First-principles data

compound & space group & case & method & remark & result & experiment \\
\hline
rhombohedral HfS2 & R-3m & sheet, 3 layers & HSE06+D3 & - & mean NN distance 2.533 Å; out-of-plane distance between the outermost atoms 15.13 Å; average interlayer spacing 6.130 Å & - \\
Hg4Si3GeS4 & Cm & - & DFT-PBEsol & - & atomic volume 21.0 Å^3/atom & - \\
PtIn2 & - & (101) film, about 11 Å thick & rev-vdW-DF2 & - & calculated bandgap 0.00 eV & - \\
PuPt & Cmcm & - & GAM & - & mean density of states in a window of roughly ±0.4 eV centred on EF 3.038 states/eV per atom; spin polarization near the Fermi level 92.98 %; largest single-site spin moment (m_max) 5.524 Bohr magnetons & - \\
Zr3VTe8 & R-3m & sheet, 1 layer & SevenNet-l3i5 (machine-learned potential) & doubtful: it includes the strain energy of another functional's geometry & E_form -0.73 eV atom⁻¹ & - \\
RbLuPo2 & R-3m & - & DFT-HSE06 & - & C44 16.79 GPa; Poisson's ratio (Hill) 0.246; polycrystalline P-wave velocity 2.572 km/s; polycrystalline shear wave velocity 1.494 km/s; ΘD (elastic) 145.3 K & - \\
orthorhombic BeSiN2 (100) surface & - & 5.0 Å film & DFT-HSE06 & - & electron affinity 2.23 eV & - \\
monoclinic Ag2HgGeSe3Te & Cm & Cu-on-Ag substitution, 1 in 8 & PET-OMat-S (machine-learned potential) & - & ΔE_sub -0.05 eV & - \\
orthorhombic LaY3Si4 & Amm2 & - & DFT-PBEsol & - & atomic volume 22.0 Å^3/atom & - \\
Hf2Cr3Al & R-3m & neutral Al-on-Hf antisite, 24-atom cell, from the pure elements & rMS-RPBEl & doubtful: it includes the strain energy of another functional's geometry & energy of formation 0.37 eV & - \\
zinc-blende GaP & F-43m & Zr-on-Ga substitution, 1 in 16 & DFT-r2SCAN & - & calculated max. energy gap near EF 1.258 eV; calculated gap between the highest occupied and lowest unoccupied levels 0.000 eV & undoped GaP (cubic, F-43m): band gap 2.26 eV (300 K) \\
tetragonal LaRu2GeSi & I4mm & - & PET-MAD-S 1.6 (machine-learned potential) & - & B0 94 GPa & - \\
CaGa2B2O7 & R-3c & - & BEEF-vdW & doubtful & reciprocal of the direction-averaged inverse hole effective mass 8.082 m₀ & - \\
hexagonal WRh3 & P63/mmc & - & HISS & - & mean density of states in a window of roughly ±0.4 eV centred on EF 0.488 states/eV per atom & - \\
rhombohedral Sn3Si4Ge7 & R3 & neutral vacant Ge site (site 2 of 3), 28-atom cell, from the pure elements & revTPSS & doubtful: it includes the strain energy of another functional's geometry & energy of formation 2.47 eV & - \\
hexagonal Sb2Te & P-3m1 & Co substituting for Sb (site 3 of 3), 1 in 24 & rVV10 & - & ΔE_sub 1.77 eV & - \\
monoclinic Ca2Mg10AlIn2Ga & C2 & - & DFT-HSE06 & - & calculated bandgap 0.00 eV & - \\
rhombohedral La8AsTe4S3 & R-3m & neutral vacant La site (next to 1 As, 2 S and 3 Te), 32-atom cell & DFT-PBEsol & - & mean density of states in a window of roughly ±0.4 eV centred on EF 0.463 states/eV per atom & - \\
monoclinic Sn2Ge4SeTe5 & Pm & Pb-on-Ge substitution (next to 6 Te), 1 in 8 & optB86b-vdW & - & calculated gap between the highest occupied and lowest unoccupied levels 0.131 eV & - \\
tetragonal TiTe & P4/nmm & sheet, 1 layer & MS-B86bl & - & vacuum work function 3.67 eV & - \\
monoclinic In3GaTe2Se2 & Pm & neutral vacant In site (next to 1 Ga, 1 Se and 2 Te), 32-atom cell, from the pure elements & SevenNet-l3i5+D3(BJ) (machine-learned potential) & - & energy of formation 1.46 eV & - \\
tetragonal Au5Ag & P4/mmm & neutral vacant Ag site, 24-atom cell & DFT-HSE06 & - & mean density of states in a window of roughly ±0.4 eV centred on EF 0.248 states/eV per atom & - \\
monoclinic NbWSe4 & Cm & - & LAK & - & calculated bandgap 0.00 eV & - \\
hexagonal Cu3Al & P63/mmc & neutral Al-on-Cu antisite, 24-atom cell & DFT-r2SCAN & - & mean density of states in a window of roughly ±0.4 eV centred on EF 0.284 states/eV per atom & - \\